r2SCAN meta-GGA predicts that a neutral vacancy on the Pt sublattice in Fe<sub>3</sub>CoPtNi<sub>3</sub> (space group Fmmm) (supercell of 32 atoms) has a N(E) within ~0.4 eV of E<sub>F</sub> of 0.642 states/eV per atom, a near-E<sub>F</sub> spin polarization of -58.56 %, a total spin magnetic moment of the cell of 53.31 μB and a largest local magnetic moment (spin contribution) of 3.203 μB.

r2SCAN meta-GGA gives C on the N site (site 5 of 7) in Hf<sub>5</sub>ZrVN<sub>7</sub> (space group R3m) (4.76% C doping) a N(E) within ~0.4 eV of E<sub>F</sub> of 0.350 states/eV per atom, a near-E<sub>F</sub> spin polarization of 22.36 % and a largest local magnetic moment (spin contribution) of 1.818 μB.

HSE06 hybrid DFT predicts that Zn substituting for Nb (12-fold site) in Nb3B2 (space group P4/mbm) (1 in 18) has a N(E) within ~0.4 eV of E<sub>F</sub> of 0.251 states/eV per atom.

DFT (PBEsol) predicts that a neutral vacancy on the La sublattice (next to 5 Ga and 2 Rh) in La<sub>4</sub>RhGa<sub>3</sub> (space group Pmm2) (supercell of 32 atoms) has a N(E) within ~0.4 eV of E<sub>F</sub> of 0.963 states/eV per atom.

DFT (PBEsol) gives Co on the vanadium site in rutile VO<sub>2</sub> (25% Co doping) a N(E) within ~0.4 eV of E<sub>F</sub> of 0.517 states/eV per atom, a near-E<sub>F</sub> spin polarization of 28.13 %, a total spin magnetic moment of the cell of 0.970 μB and a largest local magnetic moment (spin contribution) of 0.356 μB.

r2SCAN meta-GGA gives Au substituting for Fe (next to 8 Fe) in Fe3Ge (space group Fm-3m) (1 in 24) a N(E) within ~0.4 eV of E<sub>F</sub> of 0.720 states/eV per atom, a near-E<sub>F</sub> spin polarization of -45.49 %, a total spin magnetic moment of the cell of 51.79 μB and a largest local magnetic moment (spin contribution) of 2.621 μB.

r2SCAN+rVV10 gives Fe on the Ru site (site 2 of 3) in BiRu<sub>3</sub>O<sub>6</sub> (space group R3) (1-in-9 replacement) (remark: doubtful: the cells may be in different spin or electronic states, so their differences needn't come from the stated change) a N(E) within ~0.4 eV of E<sub>F</sub> of 0.502 states/eV per atom and a total spin magnetic moment of the cell of 4.146 μB.

HSE06 hybrid DFT predicts that Sn substituting for Mg (13-fold site) in Mg4CuIn (space group C2/c) (1 in 16) has a N(E) within ~0.4 eV of E<sub>F</sub> of 0.331 states/eV per atom.

TASK predicts that a neutral vacancy on the Rh sublattice in SrRhSn (space group P4/nmm) (supercell of 24 atoms) has a N(E) within ~0.4 eV of E<sub>F</sub> of 0.628 states/eV per atom.

DFT-LDA gives a neutral vacancy on the Al sublattice in Sc<sub>6</sub>Al<sub>2</sub>CN (space group Fm-3m) (supercell of 40 atoms) a N(E) within ~0.4 eV of E<sub>F</sub> of 0.595 states/eV per atom.

r2SCAN meta-GGA predicts that D022 TiAl<sub>3</sub> has a N(E) within ~0.4 eV of E<sub>F</sub> of 0.427 states/eV per atom.

DFT (PBEsol) predicts that Ir on the Nb site (6-fold site) in Nb<sub>3</sub>Si<sub>2</sub> (space group P4/mbm) (16.7% Ir doping) (remark: doubtful: the average over energy may be far from the value at the Fermi level itself, and can even change the other way) has a N(E) within ~0.4 eV of E<sub>F</sub> of 0.633 states/eV per atom.

revTPSS predicts that a neutral Y-on-Al antisite (site 2 of 3) in CaY<sub>2</sub>Al<sub>9</sub> (space group R-3m) (supercell of 48 atoms) has a N(E) within ~0.4 eV of E<sub>F</sub> of 0.462 states/eV per atom.

DFT (PBEsol) gives a neutral Hf-on-Ni antisite in HfTiNi<sub>2</sub>Ge<sub>4</sub> (space group P4mm) (supercell of 32 atoms) a N(E) within ~0.4 eV of E<sub>F</sub> of 0.551 states/eV per atom.

HSE06 hybrid DFT predicts that a neutral Y-on-Ca antisite (site 1 of 2) in SrCa<sub>2</sub>YSe<sub>4</sub> (space group P2/m) (supercell of 32 atoms) has a N(E) within ~0.4 eV of E<sub>F</sub> of 0.245 states/eV per atom.

DFT (PBEsol) gives a neutral vacancy on the Be sublattice (site 1 of 2) in Be<sub>2</sub>Ru (space group P6<sub>3</sub>/mmc) (supercell of 36 atoms) a N(E) within ~0.4 eV of E<sub>F</sub> of 0.649 states/eV per atom.

rev-vdW-DF2 gives La substituting for Y in YSc2Pd4Zn (space group R-3m) (1 in 4) a N(E) within ~0.4 eV of E<sub>F</sub> of 0.626 states/eV per atom.

r2SCAN meta-GGA gives Li substituting for Zn (site 2 of 3) in Ca2Zn4Ga3Al (space group P-4m2) (1 in 16) a N(E) within ~0.4 eV of E<sub>F</sub> of 0.334 states/eV per atom.

r2SCAN meta-GGA predicts that In on the Pd site in WPdNi<sub>6</sub> (space group P4/mmm) (1-in-4 replacement) has a N(E) within ~0.4 eV of E<sub>F</sub> of 0.850 states/eV per atom.

DFT (PBEsol) predicts that Sn substituting for Ge (site 1 of 2) in La8Ge5Te (space group I-4) (1 in 10) has a N(E) within ~0.4 eV of E<sub>F</sub> of 0.714 states/eV per atom.

vdW-DF3-opt2 gives a neutral vacancy on the Y sublattice (5-fold site) in YC (space group C2/m) (supercell of 24 atoms) a N(E) within ~0.4 eV of E<sub>F</sub> of 0.543 states/eV per atom.

DFT (PBEsol) predicts that Pd substituting for Ni (site 2 of 3) in CoNi5 (space group Cmmm) (1 in 30) has a N(E) within ~0.4 eV of E<sub>F</sub> of 1.338 states/eV per atom, a near-E<sub>F</sub> spin polarization of -69.32 %, a total spin magnetic moment of the cell of 29.68 μB and a largest local magnetic moment (spin contribution) of 1.790 μB.

DFT-LDA predicts that In<sub>2</sub>AlN<sub>2</sub>As (space group P3m1) has a N(E) within ~0.4 eV of E<sub>F</sub> of 0.088 states/eV per atom.

mBEEF predicts that A15 Mo<sub>3</sub>Sn (space group Pm-3n) has a N(E) within ~0.4 eV of E<sub>F</sub> of 0.560 states/eV per atom.